DFT results

| Crystal | Symmetry | Case | Functional | Remark | Result |
|---|---|---|---|---|---|
| wurtzite GaN | - | N-B pair (N(i)–B(Ga)), charge +2, Cs symmetry, local vibrational mode: the 3rd highest of 11 | PBEsol at r2SCAN's lattice | - | harmonic frequency ω 967 cm-1 |
| amorphous multicomponent oxide with In, Ga and Zn cations in a mole ratio of 1:2:1 | - | Zn atom (bonded to 4 O; 2.40 Å from the defect) at interstitial H (charge -1; as a hydroxyl; nearest metals Zn at 2.3 Å, Zn at 2.4 Å, Zn at 2.6 Å, Ga at 2.8 Å and Ga at 3.5 Å) | LAK on r2SCAN geometries | such values missed their lab check; a learned potential made the glass; metals trap two of the electrons, and in HSE06 such forms are almost never as stable as charge +1; includes a lasting rearrangement of the glass; the sign means little, as η is near 1 | electric quadrupole interaction constant C_Q(⁶⁷Zn) 20.9 MHz |
| hydroxylated α-Al2O3(0001), with 15.3 bridging OH per nm² | - | C atom (bonded to H and 2 C; one of 7 alike) of intact adsorbed MgCp2, coverage 0.73 per nm² | HSE06 ΔSCF on r2SCAN+rVV10 geometries | not checked against measurements; partly dissociated, with a bond stretched by over 18% | ΔEB(C 1s) relative to C bound to H, 2 C and Mg in the free Mg(C5H5)2 molecule -3.10 eV |
| B1 MgO | - | Os at the Mg position, μ_tot(q = 0) = 0 μB, μ_tot(q = -1) = 1 μB | HSE06 hybrid DFT | - | acceptor ionization energy (0/-1) 6.48 eV; transition level ε(0/-1) measured down from the CBM 0.06 eV |
| Ga2O3 (amorphous) | - | O atom (bonded to 3 Ga; to 2 Ga without the defect; 2.38 Å from the defect) at interstitial H (charge -1; as H on metal; nearest metals Ga at 1.5 Å, Ga at 2.2 Å, Ga at 2.7 Å, Ga at 2.8 Å and Ga at 2.9 Å) | HSE06 on r2SCAN geometries | such values missed their lab check; a learned potential made the glass; usually not the lowest form at this charge | ¹⁷O NMR quadrupolar coupling parameter C_Q 3.60 MHz |
| α-cristobalite SiO2(101) with 4.9 single silanols per nm² | - | band of the skeletal bend at SiH bonded to two N and O (mixed with the skeletal bend at N bonded to two C, Hf and Si; one mode per cell) at the reacting site after the step Hf-O-H* + SiH(NMe2)3 → Hf-O-SiH(NMe2)2* + HNMe2 (earlier: HfCl4 binds at O-H and loses Cl as HCl, then H2O replaces the grafted group's Cl with OH, releasing HCl (three times)), 1.6 nm² cell | r2SCAN+rVV10 | the product may have lower forms | portion of the band attributable to the stated motion 40 % |
| gas-phase dissociation Pt(CO)2(NMe3) → Pt(CO)(NMe3) + CO | - | - | PBE0-D3(BJ)//ωB97X-D3(BJ) | not checked against measurements | bond dissociation energy at 0 K 0.83 eV |
| (0001)-oriented wurtzite Al0.67Sc0.33N between shorted (110)-oriented molybdenum electrodes | - | 8 cation planes thick, ordered alloy with zigzag chains of the rarer cation, bcc Mo strained to fit the film, abrupt single-domain model, with 1/3 N removed for each outermost cation at its top interface, polarized toward the top interface | r2SCAN+rVV10 | not checked against measurements; includes any change in the interface's reconstruction | energy change from the stoichiometric interface (relative to N2 at 0 K, uncorrected) 3.09 eV per N removed |
| hydroxylated m-ZrO2(-111) at a bridging OH coverage of 4.5 nm⁻² | - | N atom (bonded to 2 C and Si; accepting an H bond from O) of intact adsorbed SiH2(NEt2)2, surface concentration Γ = 0.75 nm⁻² | HSE06 ΔSCF on r2SCAN+rVV10 geometries | not checked against measurements; a bond of the surface opens | N 1s core-level shift (CLS) vs. N bonded to 2 C and Si in gas-phase BDEAS -0.65 eV |
| CH3OH adsorbed on Rh(211) with a precoverage of 9.4 CO nm⁻² | - | 1.07 nm² surface supercell | RPBE//rev-vdW-DF2 | the same calculation in rev-vdW-DF2 missed its lab check on clean surfaces | adsorption energy E_ads (negative = bound) 0.46 eV; ΔE_ads relative to the clean surface (positive = weaker adsorption) 0.67 eV |
| wurtzite ZnO | P63mc | Mo on Zn's site, net spin 1 μB at charge +3 and 2 μB at charge +2 | DD-r2SCAN + one-dimensional multiphonon theory with HSE06 coupling | from an extrapolated curve; other routes probably dominate; such values missed their lab check badly, and real capture can be far faster | σn (direct multiphonon, 300 K, q = +3) 3.5e-17 cm² |
| junction of amorphous HfO2 and amorphous SiO2 between TiN(001) slabs with its oxygen content raised by 1.7 atoms per square nanometer | - | N atom (bonded to 1 H at 1.02 Å and 5 Ti at 2.13 to 2.29 Å; bonded to the added H; in the electrode's outer plane against the amorphous HfO2) at interstitial H (1.0 Å outside the electrode's outer plane against the amorphous HfO2) in a stack | PBEsol ΔSCF on r2SCAN geometries | atoms' shifts narrowly missed their lab check; one small model of the interface; the stack has a lower, rebuilt form | N 1s BE (vs. EF, calibrated to one measured line) 397.47 eV; N 1s core-level shift relative to the mean binding energy inside the defect-free electrode 0.07 eV; nitrogen 1s chemical shift excluding final-state screening, referred to the average photoemission line inside the electrode when the defect is not present -0.35 eV; N 1s CLS, final-state part (ref. electrode interior mean, no defect) 0.42 eV |
| 2H-WSe2 (P63/mmc) with Br on 1.56% of the Se sites (5.0×10²⁰ cm⁻³) | - | bulk layered crystal, periodic array of neutral dopants, at the undoped r2SCAN+rVV10 lattice, no spin-orbit coupling | r2SCAN on r2SCAN+rVV10 geometries | the same calculation in HSE06 missed its lab check; the mass is rough, as the band is strongly mixed | m*e,opt 0.610 mₑ; unscreened plasma frequency 1.07 eV |
| BiSbTe3 | P2/m | As on Bi's site, an ordered alloy | DD-RSH-CAM | this method missed its lab check | only stable charge state 0.00 e |
| zinc-blende GaP | F-43m | Co at the Ga position, μ_tot(q = 0) = 2 μB, μ_tot(q = -1) = 3 μB | HISS | depends on the cell's size | generalised configuration coordinate offset ΔQ between the 0 and -1 charge states 0.85 amu^½ Å; largest shift in atomic position between the relaxed 0 and -1 charge states 0.04 Å |
| gaseous MoO2(Si(OH)3)Br | - | - | ωB97X-D3(BJ) | a species has a lower, rearranged form | total dipole moment 2.02 D |